DFT results

With rVV10, we obtain for a Ge_In center in Sc3In2Al in P4/mmm (site fraction 1/8) a N(E) within ~0.4 eV of EF of 0.862 states/eV per atom. With PBEsol+DMFT, we obtain for the (100) surface of Co2Ni3Cu2 in I4mm (6.1 Å film) a calculated band gap Eg of 0.00 eV.